Si-rich a-SiN:H with 13 at.% H (Si52N56H16 model), one He atom, most stable site in a single supercell, center 2.74 Å from the nearest unperturbed host atom, shortest guest–host distance d(He–H) = 2.75 Å; r²SCAN on r²SCAN+rVV10 geometries (remark: not checked against measurements; the glass is a bond-switching model); solution energy (from the free gas, negative if bound) 0.01 eV
amorphous In-Zn oxide (In:Zn = 2:1), In atom (with a share of the trapped electrons; neighbours O at 2.05, 2.17, 2.19 and 2.40 Å; nearest metal In at 2.94 Å; 1.55 Å from the defect) at an O vacancy (charge 0; the missing O was bonded to 2 In and 1 Zn; nearest metals In at 1.5 Å, In at 1.9 Å, Zn at 2.1 Å, Zn at 3.6 Å and In at 3.6 Å); r²SCAN ΔSCF (remark: not checked against measurements; a learned potential made the glass; includes a lasting rearrangement of the glass); core-level In 3d binding-energy shift (relative to its element's mean in the defect-free film) -0.28 eV
gas-phase abstraction Co(Me-amd)2 + CH3 → Co(CH3NC(CH3)NCH2)(Me-amd) + CH4, Me-amd: N,N'-dimethylacetamidinate; PBE0-D3(BJ)//ωB97X-D3(BJ) (remark: the same calculation in ωB97M-V missed its lab check on activation energies); activation enthalpy at 298 K (from separated reactants, triplet path) 45.3 kJ/mol
amorphous In-Zn oxide (In:Zn = 1:1), O atom (bonded to 2 In and 2 Zn; 3.64 Å from the defect) at interstitial H (charge -1; as a hydroxyl; nearest metals Zn at 2.3 Å, In at 2.5 Å, Zn at 2.5 Å, Zn at 2.7 Å and In at 3.0 Å); LAK on r²SCAN geometries (remark: such values missed their lab check; a learned potential made the glass; it may ionize in a larger cell; metals trap two of the electrons, and in HSE06 such forms are almost never as stable as charge +1; includes a lasting rearrangement of the glass); quadrupole coupling C_Q of ¹⁷O -1.02 MHz